Relaxed structures from a DFT study of these cases:
- cleavage on the (110) plane of IrO2 (P42/mnm); rutile-type structure
- the (110) surface of IrO2 (P42/mnm); rutile-type structure, cut between atomic planes 0.74 Å apart, with O outermost on both sides

They can include metastable forms, forms that only their symmetry keeps from distorting, and reference structures, such as a clean host or a free molecule. Many lattices were held, and may come from another functional. Learned potentials proposed many of the starting structures, and made any amorphous part.

A slab (10 Ir and 20 O atoms), relaxed in r2SCAN with the first 6 atoms held:
30
Lattice="3.161 0 0 0 6.3469 0 0 0 29.6" pbc="T T F"
Ir 1.581 0 13.812
O 1.581 1.958 13.812
Ir 0 3.173 13.812
O 1.581 4.388 13.812
O 0 0 15.027
O 0 3.173 15.77
O 0 5.167 6.428
O 1.581 2.551 7.064
Ir 0 3.618 7.541
Ir 1.581 5.759 7.571
O 0 6.317 8.674
O 0 3.115 9.405
Ir 0 0.012 10.629
O 1.581 1.217 10.617
Ir 1.581 3.177 10.639
O 1.581 5.139 10.641
O 0 3.178 11.855
O 0 0.012 12.597
Ir 0 0.002 16.981
O 1.581 1.218 16.97
Ir 1.581 3.176 17.016
O 1.581 5.133 16.97
O 0 3.174 18.212
O 0 0.003 18.903
O 1.581 1.939 19.859
O 1.581 4.412 19.854
Ir 1.581 0.001 20.121
Ir 0 3.175 20.359
O 0 0.001 21.266
O 1.581 3.18 21.761

A slab (10 Ir and 20 O atoms), relaxed in r2SCAN with the first 6 atoms held:
30
Lattice="3.161 0 0 0 6.3469 0 0 0 29.6" pbc="T T F"
Ir 1.581 0 13.812
O 1.581 1.958 13.812
Ir 0.001 3.173 13.812
O 1.581 4.388 13.812
O 0.001 0 15.027
O 0.001 3.173 15.77
O 0.001 5.181 6.426
O 1.581 2.565 7.063
Ir 0.001 3.631 7.542
Ir 1.581 5.77 7.572
O 0.001 6.325 8.676
O 0.001 3.117 9.405
Ir 0.001 0.015 10.63
O 1.581 1.22 10.619
Ir 1.581 3.179 10.638
O 1.581 5.141 10.64
O 0.001 3.181 11.852
O 0.001 0.013 12.598
Ir 0.001 0 16.989
O 1.581 1.214 16.984
Ir 1.581 3.174 16.989
O 1.581 5.133 16.983
O 0.001 3.173 18.217
O 0.001 6.345 18.935
O 1.581 1.962 20.103
O 1.581 4.38 20.104
Ir 0.001 3.171 20.228
Ir 1.581 6.345 20.159
O 0.001 6.345 21.312
O 0.001 3.17 21.975

A slab (10 Ir and 20 O atoms, net moment 0.5 μB), relaxed in r2SCAN with the first 8 atoms held:
30
Lattice="3.161 0 0 0 6.3469 0 0 0 27.6" pbc="T T F"
O 0 3.173 11.853
O 0 0 12.597
Ir 1.581 0 13.812
O 1.581 1.958 13.812
Ir 0 3.173 13.812
O 1.581 4.388 13.812
O 0 0 15.027
O 0 3.173 15.77
O 3.151 0.013 6.265
Ir 1.571 0.01 7.432
O 1.571 1.968 7.423
O 1.571 4.396 7.419
Ir 3.151 3.183 7.518
O 3.152 0.006 8.666
O 3.158 3.167 9.433
Ir 3.158 0 10.624
O 1.578 1.214 10.626
Ir 1.579 3.174 10.64
O 1.578 5.133 10.623
Ir 0.003 0.004 17
O 1.583 1.219 17.005
Ir 1.582 3.179 16.984
O 1.583 5.139 16.994
O 0.002 3.209 18.191
O 0.008 6.344 18.958
Ir 0.01 3.162 20.106
O 1.59 1.949 20.199
O 1.59 4.378 20.207
Ir 1.59 6.337 20.192
O 0.01 6.339 21.358
